Computed values

ε-Cu3Sn (space group Pmmn), (100)-oriented surface, film 8.5 angstroms in thickness / r²SCAN / mean density of states in a window of roughly ±0.2 eV centred on E_F 0.313 states/eV per atom